First-principles data

## A15 AuV3, Ti replacing Au (Ti_{Au}), 1 in 8
SevenNet-0 (machine-learned potential) results
substitutional energy: 0.38 eV

## La3Se4 (space group I-43d)
r2SCAN+D4 results
average DOS within approximately ±0.4 eV of the Fermi level: 0.718 states/eV per atom

## Hf3ZrSe6 (space group R-3)
SG4 results
theoretical energy band gap: 0.00 eV

## CuC4N2H4Cl2 (space group C2/m), 2D form, 3 layers
HISS results
remark: doubtful
effective mass of electrons: 8.42 m0

## InAl2Fe3Co6 (space group Immm)
r²SCAN results
theoretical density: 8.011 g/cm³
mean NN distance: 2.437 Å
cell length a: 4.060 Å
lattice constant b: 5.780 Å
unit cell dimension c: 12.19 Å
average bond length from Al to its 8 closest atoms: 2.463 Å

## K2HSBr (space group P21/m), (010) surface, 14.4 Å film
HSE06 results
electron affinity: 1.47 eV

## Al2SrP2 (space group P6_3/mmc), neutral Al-on-P antisite defect (Al_{P}), 40-atom cell, from the pure elements
AM05 results
remark: doubtful: it includes the strain energy of another functional's geometry
defect formation energy: 3.46 eV

## Mo3WTaN5 (space group P3m1), neutral Ta-on-W antisite defect (Ta_{W}), 40-atom cell
LDA results
average DOS within approximately ±0.4 eV of the Fermi level: 0.455 states/eV per atom

## Au2Ba4AsP (space group P2/m), Si replacing P (Si_{P}), 1 in 4
PET-OMat-S (machine-learned potential) results
substitutional energy: 2.56 eV

## AlRu2Sc8 (space group Cm), W replacing Sc (W_{Sc}) (5-fold site), 1 in 24
r²SCAN results
substitutional energy: 1.94 eV

## WOI3 (space group P4_2/mnm), neutral Cu interstitial (Cu_{i}), 40-atom cell, from the pure elements
r²SCAN results
remark: doubtful: it includes the strain energy of another functional's geometry
defect formation energy: -1.09 eV

## Na3BrI2(001) surface (space group Immm), 13.3 Å film
HSE06 results
mean NN distance: 3.049 Å
geometric slab thickness excluding atomic radii: 11.37 Å
minimum atomic pair distance r_min: 2.897 Å

## Zn3Se2Te (space group Cc), (010) surface, 12.3 Å film
PBEsol results
surface formation energy: 0.35 J/m²

## Rh2NiPt2Co2 (space group Pm)
r²SCAN results
remark: doubtful: it includes the strain energy of another functional's geometry
mixing enthalpy with respect to R3m Co2Pt2Ni3 and R3m Co2Pt2Rh3: 9.646 meV atom⁻¹

## Li4OBrCl (space group Cmcm)
PBEsol+D3 results
remark: doubtful
direction-averaged hole mass mh (harmonic mean): 2.277 m0

## Ga3In3P5As (space group P3m1), neutral vacant P site (Va_{P}) (site 4 of 5), 36-atom cell
r²SCAN results
total magnetic moment per cell: 0.992 Bohr magnetons
largest single-site spin moment (m_max): 0.109 Bohr magnetons

## SnPd6Te2(10-10) surface (space group P-62m), 19.3 Å film
SOGGA results
remark: doubtful: it includes the strain energy of another functional's geometry
surface formation energy: 0.96 J/m²

## Ni3Ir(110) surface (space group P4/mmm), 7.3 Å film
r²SCAN results
average DOS within approximately ±0.2 eV of the Fermi level: 1.157 states/eV per atom
spin polarisation in the vicinity of the Fermi level: -54.52 %
largest single-site spin moment (m_max): 1.065 Bohr magnetons

## ZrTe2 (zirconium(IV) telluride) (space group R-3m)
r2SCAN+D3(BJ) results
cell length a: 3.984 Å
unit cell dimension c: 20.91 Å
theoretical density: 6.003 g/cm³
mean NN distance: 2.903 Å
average layer-to-layer distance: 6.971 Å
observed: ZrTe2 (P-3m1): density = 6.38 g/cm³

## ZnTi3N (space group P6_3/mmc), O replacing N (O_{N}), 1 in 6
AM05 results
average DOS within approximately ±0.4 eV of the Fermi level: 0.492 states/eV per atom

## RuV8(101) surface (space group I4/mmm), 8.4 Å film
BLYP results
theoretical energy band gap: 0.00 eV

## In2MgPo4 (space group I-4), neutral Po-on-Mg antisite defect (Po_{Mg}), 35-atom cell
HSE12 results
remark: doubtful: the run may have ended in a false, metastable or unconverged electronic or spin state
theoretical largest Eg near the Fermi energy: 0.983 eV

## Bi2O2Te (bismuth oxytelluride) (space group I4/mmm)
SCAN results
average DOS within approximately ±0.4 eV of the Fermi level: 0.062 states/eV per atom

## AlCuIrRu(110) surface (space group P4mm), 10.1 Å film
HSE06 results
average DOS within approximately ±0.2 eV of the Fermi level: 0.427 states/eV per atom